Task: estimate the r²SCAN result for In2Al (space group C2/c).
Answer: imaginary dielectric function ε2 (interband only) at 0.5 eV 199, imaginary dielectric function ε2 (interband only) at 0.75 eV 108, imaginary dielectric function ε2 (interband only) at 1 eV 80, imaginary dielectric function ε2 (interband only) at 1.25 eV 53, imaginary dielectric function ε2 (interband only) at 1.5 eV 36 and imaginary dielectric function ε2 (interband only) at 2 eV 18

Task: estimate the r²SCAN result for orthorhombic Rh8InSb2 (space group Immm).
Answer: imaginary dielectric function ε2 (interband only) at 3 eV 13 and imaginary dielectric function ε2 (interband only) at 5 eV 5.9

Q: What does r²SCAN give for PdAuIn4 (space group P4/mmm)?
A: The imaginary dielectric function ε2 (interband only) at 3 eV is 7.3 and the imaginary dielectric function ε2 (interband only) at 5 eV is 3.7.

Task: estimate the r²SCAN result for BaPd3Sb2 (space group C2/m).
Answer: imaginary dielectric function ε2 (interband only) at 3 eV 8.4 and imaginary dielectric function ε2 (interband only) at 5 eV 6.1

Q: What does r²SCAN give for Sc3Mg2 (space group P4/mmm)?
A: The imaginary dielectric function ε2 (interband only) at 0.5 eV is 59, the imaginary dielectric function ε2 (interband only) at 0.75 eV is 32, the imaginary dielectric function ε2 (interband only) at 1 eV is 23, the imaginary dielectric function ε2 (interband only) at 1.25 eV is 20, the imaginary dielectric function ε2 (interband only) at 1.5 eV is 17 and the imaginary dielectric function ε2 (interband only) at 2 eV is 18.

Q: What does r²SCAN give for tetragonal BaAu4Al8Ge (space group P4mm)?
A: The imaginary dielectric function ε2 (interband only) at 0.5 eV is 76, the imaginary dielectric function ε2 (interband only) at 0.75 eV is 58, the imaginary dielectric function ε2 (interband only) at 1 eV is 35, the imaginary dielectric function ε2 (interband only) at 1.25 eV is 20, the imaginary dielectric function ε2 (interband only) at 1.5 eV is 14 and the imaginary dielectric function ε2 (interband only) at 2 eV is 9.4.

Q: What does r²SCAN give for Ca2Ag12Ga5 (space group R-3m)?
A: The imaginary dielectric function ε2 (interband only) at 0.5 eV is 99, the imaginary dielectric function ε2 (interband only) at 0.75 eV is 119, the imaginary dielectric function ε2 (interband only) at 1 eV is 71, the imaginary dielectric function ε2 (interband only) at 1.25 eV is 43, the imaginary dielectric function ε2 (interband only) at 1.5 eV is 26 and the imaginary dielectric function ε2 (interband only) at 2 eV is 13.

Q: What does r²SCAN give for tetragonal MgZr2As2 (space group P4/mbm)?
A: The imaginary dielectric function ε2 (interband only) at 0.5 eV is 32, the imaginary dielectric function ε2 (interband only) at 0.75 eV is 25, the imaginary dielectric function ε2 (interband only) at 1 eV is 18, the imaginary dielectric function ε2 (interband only) at 1.25 eV is 11, the imaginary dielectric function ε2 (interband only) at 1.5 eV is 19 and the imaginary dielectric function ε2 (interband only) at 2 eV is 17.